Calculations on the neutral Mn vacancy in Zr$_{4}$MnBi$_{2}$ in I4/mcm, tetragonal (Mn-rich) with DFT-r2SCAN yield a formation energy of 2.92 eV. Calculations on the neutral In vacancy in ordered InAs$_{0.5}$P$_{0.5}$ in P$\bar{4}$m2, tetragonal (In-rich) with r2SCAN+rVV10 (remark: ends as As on In's site beside a vacancy of As) yield a formation energy of 3.56 eV. With DFT-r2SCAN, we obtain for the neutral Y vacancy in hexagonal YPdAl (Y-rich) (remark: ends as Al on Y's site beside a vacancy of Al) a formation energy of 2.95 eV. Calculations on the neutral Ta vacancy in Ta$_{4}$NbC$_{4}$ in I4/m, tetragonal (Ta-rich) with DFT-r2SCAN (remark: ends as Nb on Ta's site, 4.5 Å from a vacancy of Nb) yield a formation energy of 3.01 eV.